Calculated properties

1. RhSbP in P2₁/c, sulfur replacing phosphorus (S_{P}): r2SCAN with HSE06 band edges (remark: further charges may be stable) transition level ε(+1/0) measured from the VBM 0.61 eV, transition level ε(+1/0) measured down from the CBM 0.12 eV
2. Cr₂S₃O₁₂ in R-3, (01-12) face, O-terminated, with O and O beneath, from the bulk band edges: HSE06 E_vac − E_VBM 9.77 eV
3. Bi2Ge2Se5 in P-3m1, Bi vacancy, in the growth that favours it most: r2SCAN+rVV10 with HSE06 band edges (remark: By its imaginary polar vibration the perfect crystal would distort at 0 K, and these numbers are for the undistorted form) E_f(q = +1, EF = E_VBM) 1.25 eV, E_f(q = 0, EF = E_VBM) 1.11 eV, E_f(q = -1, EF = E_VBM) 1.11 eV, E_f(q = -2, EF = E_VBM) 1.11 eV, E_f(q = -3, EF = E_VBM) 1.12 eV
4. Y6MgIn5 in Cmmm, (001) surface, ending in half a plane of MgIn2 over 3 Y: r2SCAN outward relaxation of surface Mg atoms relative to the slab center 0.03 Å, outward relaxation of surface In atoms relative to the slab center -0.19 Å